Computed values

compound & space group & theory & mean Bader charge (Ra) [e] & mean Bader charge (Zr) [e] & mean Bader charge (O) [e] \\
\hline
RaZrO3 & Pm-3m & DFT-r2SCAN & 1.61 & 2.64 & -1.41 \\